Computed values

Crystal; Symmetry; Functional; Nearest neighbours (U–N) [Å]; Nearest neighbours (Zr–N) [Å]; Nearest neighbours (Ca–N) [Å]
Ca3UZr2N6; No. 12; DFT-r2SCAN; 2.28; 2.28; 2.51